DFT results

According to r²SCAN with semicore states, an O atom (bonded to 1 In and 3 Ga at 1.86 to 2.65 Å) in amorphous oxide of In and Ga in the atomic ratio 2:1 (quenched sample no. 4, free of defects) (remark: such values missed their lab check; a learned potential made the glass) has a ¹⁷O quadrupolar coupling constant C_Q of 5.12 MHz. According to r²SCAN with semicore states, an O atom (bonded to 1 In and 2 Ga at 1.85 to 2.12 Å) in amorphous oxide of In and Ga in the atomic ratio 1:5 (quenched sample no. 6, free of defects) (remark: such values missed their lab check; a learned potential made the glass) has a ¹⁷O quadrupolar coupling constant C_Q of 5.58 MHz. At the HSE06 on r²SCAN geometries level, an O atom (bonded to 1 In and 2 Ga; to 3 Ga without the defect; 1.51 Å from the defect) at an O vacancy (charge +2; the missing O was bonded to 1 In and 2 Ga; nearest metals Ga at 1.8 Å, In at 1.9 Å, Ga at 2.9 Å, Ga at 3.2 Å and In at 3.7 Å) in amorphous oxide of In and Ga in the atomic ratio 1:1 (remark: such values missed their lab check; a learned potential made the glass) shows a ¹⁷O quadrupolar coupling constant C_Q of 5.43 MHz. At the LAK on r²SCAN geometries level, an O atom (bonded to 3 In and 1 Zn; 2.69 Å from the defect) at an O vacancy with one H 2.8 Å away (charge -1; as H on metal; the missing O was bonded to 3 In; the metals nearest to the vacant site are In at 1.4 Å, Zn at 2.0 Å, Zn at 2.4 Å, In at 2.5 Å and Zn at 3.2 Å) in amorphous oxide of In and Zn in the atomic ratio 2:1 (remark: such values missed their lab check; a learned potential made the glass; the structure isn't a minimum in HSE06; it may ionize in a larger cell; metals trap two of the electrons, and in HSE06 such forms are almost never as stable as charge +1; the sign means little, as η is near 1) shows a ¹⁷O quadrupolar coupling constant C_Q of -2.75 MHz. According to r2SCAN, an O atom (bonded to 3 Ga; 3.68 Å from the defect) at an O vacancy holding two H (charge +2; as one H on metal and a hydroxyl; the missing O was bonded to 3 Ga; nearest metals Ga at 1.8 Å, Ga at 1.8 Å, Ga at 2.5 Å, Ga at 3.3 Å and Ga at 3.4 Å) in amorphous oxide of Ga and Zn in the atomic ratio 5:1 (remark: such values missed their lab check; a learned potential made the glass) has a ¹⁷O quadrupolar coupling constant C_Q of 5.28 MHz and an asymmetry parameter of the nuclear quadrupole interaction of 0.56. According to r²SCAN with semicore states, an O atom (bonded to 2 Ga and 1 Zn at 1.87 to 1.99 Å) in amorphous oxide of Ga and Zn in the atomic ratio 1:1 (quenched sample no. 6, free of defects) (remark: such values missed their lab check; a learned potential made the glass) has a ¹⁷O quadrupolar coupling constant C_Q of 5.93 MHz. According to r2SCAN, an O atom (bonded to 3 In and 1 Zn; 3.29 Å from the defect) at an O vacancy holding one H (charge +1; as H on metal; the missing O was bonded to 1 In and 3 Zn; nearest metals Zn at 1.7 Å, In at 1.9 Å, Zn at 2.2 Å, Zn at 2.7 Å and In at 3.3 Å) in amorphous In-Zn oxide (In:Zn = 1:2) (remark: such values missed their lab check; a learned potential made the glass) has a ¹⁷O quadrupolar coupling constant C_Q of -2.60 MHz and an asymmetry parameter of the nuclear quadrupole interaction of 0.81. According to HSE06 on r²SCAN geometries, an O atom (bonded to 1 Ga and 2 Zn; 2.76 Å from the defect) at interstitial H (charge -1; as H on metal; nearest metals Ga at 1.5 Å, Ga at 2.6 Å, Zn at 2.9 Å, Zn at 3.0 Å and Ga at 3.1 Å) in amorphous oxide of Ga and Zn in the atomic ratio 1:2 (remark: such values missed their lab check; a learned potential made the glass; usually not the lowest form at this charge; includes a lasting rearrangement of the glass) has a ¹⁷O quadrupolar coupling constant C_Q of 5.87 MHz. At the HSE06 on r²SCAN geometries level, an O atom (bonded to 1 In, 1 Ga and 1 Zn; 3.28 Å from the defect) at an O vacancy with one H 3.9 Å away (charge -1; as H on metal; the missing O was bonded to 1 In, 2 Ga and 1 Zn; the metals nearest to the vacant site are Zn at 1.5 Å, Ga at 1.8 Å, Ga at 2.1 Å, Zn at 2.6 Å and In at 3.6 Å) in amorphous In-Ga-Zn oxide (In:Ga:Zn = 2:3:1) (remark: such values missed their lab check; a learned potential made the glass; metals trap two of the electrons, and in HSE06 such forms are almost never as stable as charge +1) shows a ¹⁷O quadrupolar coupling constant C_Q of 5.71 MHz. According to LAK on r²SCAN geometries, an O atom (bonded to 1 In and 3 Zn at 1.94 to 2.18 Å) in amorphous oxide of In and Zn in the atomic ratio 1:5 (quenched sample no. 5, free of defects) (remark: such values missed their lab check; a learned potential made the glass) has a ¹⁷O quadrupolar coupling constant C_Q of 1.61 MHz. At the r2SCAN level, an O atom (bonded to 3 Ga; to 4 Ga without the defect; 2.45 Å from the defect) at an O vacancy with one H 2.4 Å away (charge -1; as H on metal; the missing O was bonded to 4 Ga; the metals nearest to the vacant site are Ga at 1.2 Å, Ga at 1.5 Å, Ga at 3.2 Å, Ga at 3.4 Å and Ga at 3.4 Å) in non-crystalline Ga2O3 (remark: such values missed their lab check; a learned potential made the glass; metals trap two of the electrons) shows a ¹⁷O quadrupolar coupling constant C_Q of 5.33 MHz and an asymmetry parameter of the nuclear quadrupole interaction of 0.38. At the LAK on r²SCAN geometries level, an O atom (bonded to 3 In and 1 Zn; 3.56 Å from the defect) at interstitial H (charge +1; as a hydroxyl; nearest metals Zn at 2.5 Å, Zn at 2.5 Å, Zn at 2.5 Å, Zn at 2.6 Å and Zn at 2.8 Å) in amorphous In-Ga-Zn oxide (In:Ga:Zn = 5:1:6) (remark: such values missed their lab check; a learned potential made the glass; includes a lasting rearrangement of the glass) shows a ¹⁷O quadrupolar coupling constant C_Q of -1.76 MHz. At the LAK on r²SCAN geometries level, an O atom (bonded to 3 In and 1 Zn; to 4 In without the defect; 2.43 Å from the defect) at an O vacancy holding two H (charge 0; as two H on metals; the missing O was bonded to 3 In; nearest metals In at 1.9 Å, In at 2.1 Å, In at 2.3 Å, In at 3.1 Å and Ga at 3.4 Å) in amorphous 2:1:1 indium-gallium-zinc oxide (remark: such values missed their lab check; a learned potential made the glass) shows a ¹⁷O quadrupolar coupling constant C_Q of 4.45 MHz. According to r2SCAN, an O atom (bonded to 2 In and 1 Ga; 3.94 Å from the defect) at an O vacancy holding two H (charge 0; as two H on metals; the missing O was bonded to 3 In and 1 Ga; nearest metals In at 2.1 Å, Ga at 2.2 Å, In at 2.4 Å, In at 2.4 Å and Ga at 3.7 Å) in amorphous 3:2:1 indium-gallium-zinc oxide (remark: such values missed their lab check; a learned potential made the glass) has a ¹⁷O quadrupolar coupling constant C_Q of 4.35 MHz and an asymmetry parameter of the nuclear quadrupole interaction of 0.30. At the HSE06 on r²SCAN geometries level, an O atom (bonded to 2 Ga and 1 Zn; 2.35 Å from the defect) at an O vacancy with one H 3.3 Å away (charge -1; as H on metal; the missing O was bonded to 2 Ga and 1 Zn; the metals nearest to the vacant site are In at 1.5 Å, Ga at 1.8 Å, Zn at 2.1 Å, In at 3.2 Å and Ga at 3.3 Å) in amorphous 1:2:1 indium-gallium-zinc oxide (remark: such values missed their lab check; a learned potential made the glass; metals trap two of the electrons, and in HSE06 such forms are almost never as stable as charge +1) shows a ¹⁷O quadrupolar coupling constant C_Q of 5.58 MHz. At the HSE06 on r²SCAN geometries level, an O atom (bonded to 3 In and 1 Zn; 3.17 Å from the defect) at an O vacancy holding one H (charge -1; as H on metal; the missing O was bonded to 3 In; nearest metals In at 1.7 Å, In at 2.0 Å, In at 2.3 Å, In at 2.9 Å and Zn at 3.4 Å) in amorphous In-Zn oxide (In:Zn = 5:1) (remark: such values missed their lab check; a learned potential made the glass; the structure isn't a minimum in HSE06; it may ionize in a larger cell; metals trap two of the electrons, and in HSE06 such forms are almost never as stable as charge +1) shows a ¹⁷O quadrupolar coupling constant C_Q of 4.94 MHz.